Calculations on Ti4N3 [I4/mmm, tetragonal] (under 10 GPa) with GFN1-xTB (tight binding) yield an average volume per atom of 10.0 Å^3/atom.